First-principles data

Within HSE06 hybrid DFT, SnSr2AsF3 (P3m1, #156) is found to have a computed bandgap of 2.4 eV. CrMnSi4 (P6222) was studied in r2SCAN meta-GGA (remark: the magnetic order is undecided), where its largest atomic magnetic moment equals 1.27 μ_B, its saturation magnetization equals 0.17 T, its magnitude of the spin polarisation of the Fermi-level density of states equals 100 % and its energy of the lowest non-ferromagnetic order relative to the ferromagnetic state equals 2 meV per magnetic atom. Within HSE06 hybrid DFT, Hg3SrB4O10 (P1, #1) is found to have a computed bandgap of 3.8 eV. Within r2SCAN meta-GGA, VTiB4 (P6/mmm, #191) is found to have a resistivity ρ at 300 K of 11 μΩ-cm. Within r2SCAN+rVV10, ReGaGe (P4/nmm) is found to have a bulk elastic modulus of 210 GPa. Within r2SCAN meta-GGA, Al6NbZr (P4/mmm, #123) is found to have a V/N of 17 Å³/atom. AuPt2 (P6_3/mmc, #194) was studied in r2SCAN, intrinsic part, bands filled at 300 K, where its spin Hall conductivity (r2SCAN) equals 1667 ħ/e S/cm and its r2SCAN spin Hall conductivity with spin polarization parallel to the spin current equals 232 ħ/e S/cm. Within HSE06 hybrid DFT, AlSi3C3N (Pmm2, #25) is found to have a heat of formation of -0.5 eV/atom.